When orthorhombic NbNi₂Zn₂ [No. 65] is calculated with DFT-r2SCAN, the Vzz at the Nb nucleus is -3.14 ×10²¹ V/m², the η of the EFG at Nb is 0.38, the Nb quadrupolar coupling magnitude is 24.3 MHz, the highest NQR transition frequency for Nb is 4.00 MHz, the Vzz at the Ni nucleus is 0.56 ×10²¹ V/m² and the η of the EFG at Ni is 0.55. We ran r2SCAN+rVV10 shifted to the HSE06 gap on orthorhombic Se (selenium) [No. 20] and found that its n(0) is 2.84, its ε∞ is 8.08, its index of refraction n for 589 nm light is 3.45, its Δn(λ → ∞) is 0.381, its Δn(589 nm) is 0.697 and its lowest photon energy with direct absorption coefficient α_dir ≥ 1 μm⁻¹ is 2.27 eV. As measured, Se (amorphous) has an electronic permittivity of 5.95 (square of refractive index). As measured, Se (amorphous, glassy) has a refractive index of 2.78 (at 589.3 nm). As measured, Se (trigonal, P3121) has a size of the birefringence of 1.04.